Computed values

NaK2SbO4 [I-4, tetragonal] | r2SCAN meta-GGA | ΔE_f: -1.74 eV per atom
TaHf3Se8 [R-3m, rhombohedral] | DFT-LDA (remark: doubtful: it includes the strain energy of another functional's geometry) | ΔE_f: -1.18 eV per atom
MoCuO4 [C2/c, monoclinic] | TPSS (remark: doubtful: it includes the strain energy of another functional's geometry) | ΔE_f: -1.41 eV per atom [lab value: MoCuO4 (P-1): formation enthalpy -1.638 eV/atom]
Na2PdS2 [Cmc21] | DFT (PBEsol) | ΔE_f: -0.86 eV per atom
BiIn2Se [P4/mmm, tetragonal] | r2SCAN meta-GGA | ΔE_f: -0.27 eV per atom
TiAl2N3 [Cmmm, orthorhombic] | HSE06 hybrid DFT | ΔE_f: -1.37 eV per atom
SiSb4Te7 [P-3m1, trigonal] | r2SCAN+rVV10 | ΔE_f: -0.07 eV per atom
Sn2Si2SbPAs2 [C2, monoclinic] | MS2 (remark: doubtful: it includes the strain energy of another functional's geometry) | ΔE_f: 0.15 eV per atom
Ni4Pd5 [Immm, orthorhombic], spins ferromagnetic | DFT (PBEsol) | ΔE_f: 0.04 eV per atom
Sn4NiPd2 [R-3m, rhombohedral] | r2SCAN+rVV10 | ΔE_f: -0.34 eV per atom
Co2Cu2Ru3 [C2/m, monoclinic] | MACE-MPA-0 (machine-learned potential) | ΔE_f: 0.22 eV per atom
Al3PAs2 [P-3m1, trigonal] | PET-OMAD-S (machine-learned potential) | ΔE_f: -0.28 eV per atom
Au4Pt [Immm, orthorhombic] | SevenNet-l3i5 (machine-learned potential) | ΔE_f: 0.03 eV per atom
InNi2La [Pmma, orthorhombic] | DFT (PBEsol) | ΔE_f: -0.43 eV per atom
InCu3Se2 [C2/m] | DFT (PBEsol) | ΔE_f: -0.13 eV per atom
Sn2KAs2 [R-3m, rhombohedral] | PET-MAD-S 1.6 (machine-learned potential) | ΔE_f: -0.35 eV per atom
Hg2SiTe4 [Aem2, orthorhombic] | DFT (PBEsol) | ΔE_f: -0.05 eV per atom
Al4Pt2Ir [C2/m, monoclinic] | r2SCAN meta-GGA | ΔE_f: -0.75 eV per atom
FeScSi [Pnma, orthorhombic] | MS2 (remark: doubtful: it includes the strain energy of another functional's geometry) | ΔE_f: -0.54 eV per atom
RuTa2 [P-3m1, trigonal] | RPA@PBEsol (remark: doubtful: it includes the strain energy of another functional's geometry) | ΔE_f: -0.32 eV per atom
Mg5PrLu2 [I4/mmm] | PET-OMat-S (machine-learned potential) | ΔE_f: -0.06 eV per atom
Zn3Ag5 [P4/mmm, tetragonal] | PET-MAD-S 1.6 (machine-learned potential) | ΔE_f: 0.00 eV per atom
GaCoRhTi [F-43m, cubic] | r2SCAN meta-GGA (remark: not the ground state) | ΔE_f: -0.72 eV per atom
GeSi8C [R3m] | PET-OMat-S (machine-learned potential) | ΔE_f: 0.19 eV per atom
ReNbS3Se [P3m1, trigonal] | vdW-DF (remark: doubtful: it includes the strain energy of another functional's geometry) | ΔE_f: -0.65 eV per atom
Cu2MgI4 [I-42m, tetragonal] | MS0 | ΔE_f: -0.62 eV per atom
LaAu4Pb3 [P4/mmm] | DFT (PBEsol) | ΔE_f: -0.20 eV per atom
NbW2Se4Te2 [P3m1, trigonal] | DFT-LDA (remark: doubtful: it includes the strain energy of another functional's geometry) | ΔE_f: -0.49 eV per atom
Fe5Mo [P-62m, hexagonal] | optB88-vdW (remark: doubtful: it includes the strain energy of another functional's geometry) | ΔE_f: 0.05 eV per atom
TiZr4InN4 [Cm, monoclinic] | DFT (PBEsol) | ΔE_f: -1.01 eV per atom
Ca2SnGeO6 [I4/m] | DFT-LDA | ΔE_f: -2.60 eV per atom
Al4Ir2Fe [P42/mmc, tetragonal] | HSE06 hybrid DFT (remark: doubtful: it includes the strain energy of another functional's geometry) | ΔE_f: -0.64 eV per atom